First-principles data

According to ωB97M-V//ωB97X-D3(BJ), gaseous CF3CHCF (remark: not checked against measurements) has a first adiabatic ionization energy (cation relaxes to a rearranged structure) of 6.84 eV.
According to r²SCAN-D4//ωB97X-D3(BJ), gaseous O3 (name: ozone) (remark: not checked against measurements; DFT may falsely share the charge between the ion's pieces) has an adiabatic ionization energy (the cation is much stretched) of 11.96 eV.
At the r²SCAN-D4//ωB97X-D3(BJ) level, gaseous Cu(acac)(N2) (name: (acetylacetonato)(dinitrogen)copper) (remark: not checked against measurements) shows an IE_ad of 7.95 eV.
According to r²SCAN-D4//ωB97X-D3(BJ), gaseous Zn(NEt2) (name: (diethylamido)zinc) (remark: not checked against measurements; the ion is at best metastable) has an IE_ad of 6.97 eV.
According to B2GP-PLYP-D3(BJ)//ωB97X-D3(BJ), gaseous CoCl2(PMe3) (name: dichloro(trimethylphosphine)cobalt) (remark: not checked against measurements; spin-contaminated) has an IE_ad of 8.30 eV.
According to ωB97M-V//ωB97X-D3(BJ), gaseous GaMe2(NiPr2) (name: (diisopropylamido)dimethylgallium) (remark: not checked against measurements) has an IE_ad of 7.01 eV.
According to ωB97M-V//ωB97X-D3(BJ), gaseous SiBr (name: bromosilylidyne radical) has an IE_ad of 7.10 eV.
At the B2GP-PLYP-D3(BJ)//ωB97X-D3(BJ) level, gaseous FeS (name: iron monosulfide) (remark: not checked against measurements; a ground state's spin is unsure) shows an IE_ad of 7.67 eV, an adiabatic EA of 1.86 eV and an anion VDE of 1.98 eV.
At the r²SCAN-D4//ωB97X-D3(BJ) level, gaseous PH2(CF3) (name: (trifluoromethyl)phosphine) (remark: not checked against measurements) shows an IE_ad of 10.00 eV.
At the PBE0-D3(BJ)//ωB97X-D3(BJ) level, gaseous CHF2CHF (name: 1,2,2-trifluoroethyl radical) shows an IE_ad of 9.34 eV.
According to r²SCAN-D4//ωB97X-D3(BJ), gaseous SeMe(CF3) (name: methyl(trifluoromethyl)selenium) (remark: not checked against measurements) has an IE_ad of 9.07 eV, an AEA to a weakly bound anionic complex of fragments of 0.34 eV and a VDE (anion optimizes to a loose complex of fragments) of 3.14 eV.
At the B2GP-PLYP-D3(BJ)//ωB97X-D3(BJ) level, gaseous SiH3F (name: fluorosilane) (remark: not checked against measurements) shows an IP_ad (cation is a complex of weakly interacting fragments) of 11.09 eV.
At the ωB97M-V//ωB97X-D3(BJ) level, gaseous SiH (name: silylidyne radical) shows an IE_ad of 7.73 eV and an adiabatic EA of 1.13 eV.
According to ωB97M-V//ωB97X-D3(BJ), gaseous CH3OC(CF3)2 (remark: not checked against measurements) has an IE_ad of 8.10 eV.
According to B2GP-PLYP-D3(BJ)//ωB97X-D3(BJ), gaseous AuCl2 (name: gold dichloride) (remark: not checked against measurements; a ground state's spin is unsure) has an IE_ad of 10.91 eV.
According to ωB97M-V//ωB97X-D3(BJ), gaseous GeMe2(Me-amd) (name: (N,N'-dimethylacetamidinato)dimethylgermanium) (remark: not checked against measurements) has an IE_ad of 4.28 eV.